Computed values

* clean TiN(100) surface, reaction Mo(cht)(CO)3 → Mo(cht)(CO)2* + CO* (Mo(cht)(CO)3 = tricarbonyl(cycloheptatriene)molybdenum) at a full inhibitor layer of trimethoxy(propyl)silane (bound by Si(nPr)(OMe)3 → SiC5H13O2* + CH3O*; 1.7 per nm²), 1.78 nm² supercell: r2SCAN+rVV10 (remark: not checked against measurements; the top may be a constrained point on the way into the layer) transition-state energy (relative to the separated reactants) 0.47 eV, activation barrier (from the adsorbed state) 1.55 eV, shift of the transition-state energy by the inhibitor (inhibited less uninhibited surface, each at its best site) 1.53 eV